Computed values

crystal  system  method  remark  result
bare α-Al2O3(0001)  surface O atom (bonded to 2 Al, and to Si of the adsorbate; 0.4 Å above the adsorbate-free surface's top heavy atom) beside reacted SiMe3F (split into C2H6FSi (on Al and O) and CH3 (on Al)), coverage 0.73 per nm²  PBEsol ΔSCF on r²SCAN+rVV10 geometries  its lab check passed, but had no case like this; other products may be lower  O 1s core-electron binding energy (CEBE) from the adsorbate-free substrate's vacuum level on a scale anchored to one measured line 536.91 eV; O 1s chemical shift referenced to the substrate's own O 1s line 1.44 eV
the gas-phase addition MoO2I2 + SiH4 → MoH(O)(SiH3O)I2  -  r²SCAN-D4//ωB97X-D3(BJ)  not checked against measurements  enthalpy of activation at 298 K (singlet pathway, from separated reactants) 78.9 kJ/mol
iPr-dad adsorbed on Si-terminated CoSi2(111)  iPr-dad: 1,4-diisopropyl-1,4-diazabutadiene  rev-vdW-DF2  -  d(N_ads–Si_surf), shortest 1.81 angstrom; d(N_ads–Co_surf), shortest 2.17 angstrom; maximum C-C bond length within the adsorbate 1.53 angstrom; longest C-N bond length in the adsorbate 1.51 angstrom
dissociative electron attachment to gas-phase RuI4 yielding RuI3⁻ + I  -  B2GP-PLYP-D3(BJ)//ωB97X-D3(BJ)  not checked against measurements  thermodynamic energy threshold E_thr at 0 K -1.16 eV